SbAs₂Se₆(110) surface (C2/c, monoclinic), t_film = 15.8 Å
functional: PBEsol
E_vac − EF: 4.87 eV

Al₄CS₄ (Cmc2₁, orthorhombic)
functional: MACE-MPA-0 (machine-learned potential)
V/N: 20.0 Å3/atom

Mg₃WO₆ (P2₁/c, monoclinic)
functional: r2SCAN
V/N: 10.2 Å3/atom

MnAu₂Ag₆ (P1̄, triclinic)
functional: PBEsol
a: 3.986 Å
b-axis length: 6.354 Å
lattice parameter c: 6.490 Å
calculated density: 12.28 g/cc
mean nearest-neighbour (NN) spacing: 2.807 Å
mean separation ⟨d⟩ between manganese and its 12 closest neighbors: 2.838 Å

Co₃AuSn₂, slab cut parallel to the (101̄0) plane, roughly 11 angstroms thick, using the ordered phase's crystallographic axes
functional: mBEEF
remark: doubtful
E_vac − EF: 4.53 eV

Ba₂CuGa₃Ge₄ (C222, orthorhombic), Si(Ga) (4-fold site), 1 out of 9
functional: r2SCAN
ΔE_sub: 0.79 eV

NiPt₇Cu (Imm2, orthorhombic)
functional: EAM (force field)
transverse sound velocity vt of the polycrystalline aggregate: 1.924 km/s
Debye temperature ΘD from the average sound velocity: 267.9 K

Sr₂Cu₂ZnO₂S₂ (I4/mmm, tetragonal)
functional: r2SCAN
V/N: 15.7 Å3/atom